Computed values

| Compound | Symmetry | System | Functional | Remark | Substitution energy [eV] |
|---|---|---|---|---|---|
| TaNi6In | P4/mmm | Ag substituting for Ni (next to 2 In, 8 Ni and 2 Ta), 1 in 24 | r2SCAN | - | 1.34 |
| In3Y9N2 | P-3m1, #164 | substitutional oxygen impurity at the nitrogen site, 1 out of 4 | SevenNet-0 (machine-learned potential) | - | -1.95 |
| SnSiGe2 | P-4m2, #115 | substitutional carbon impurity at the germanium site (next to 4 Si), 1 out of 16 | LDA | - | 2.06 |
| indium(III) antimonide | P3m1, #156 | substitutional molybdenum impurity at the indium site, 1 out of 18 | PET-OMat-S+D3(BJ) (machine-learned potential) | - | 2.87 |
| orthorhombic lanthanum scandium oxide | - | substitutional phosphorus impurity at the oxygen site (4-fold site), 1 out of 24 | SevenNet-0+D3(BJ) (machine-learned potential) | - | 6.75 |
| AlIn7P2Sb6 | Pm, #6 | substitutional tin impurity at the phosphorus site (next to 4 In), 1 out of 4 | MACE-MPA-0 (machine-learned potential) | - | 0.31 |
| Rb4FrH5 | Immm, #71 | substitutional fluorine impurity at the hydrogen site (site 1 of 3), 1 out of 15 | r²SCAN+D4 | - | -5.15 |
| 1T-silicon ditelluride | - | substitutional titanium impurity at the silicon site, 1 out of 9 | PET-OMAD-S (machine-learned potential) | doubtful: it includes the strain energy of another functional's geometry | -1.58 |
| SrRu2O6 | P-31m | F substituting for O, 1 in 18 | r²SCAN+D3(BJ) | doubtful: the cells may differ in a second way, such as a distortion that only some of them made, so their differences needn't come from the stated change | -3.11 |
| MgAu6Ag | P-6m2 | Cd substituting for Au (site 2 of 2), 1 in 18 | BEEF-vdW | doubtful: it includes the strain energy of another functional's geometry | 0.00 |
| Zr2PdAl3 | P63/mmc | Au substituting for Pd, 1 in 6 | mBEEF | doubtful: it includes the strain energy of another functional's geometry | 0.19 |
| InGa3Se2S2 | P-3m1 | Ge substituting for Ga (next to 1 Ga and 3 Se), 1 in 18 | r²SCAN+D3(BJ) | - | 2.01 |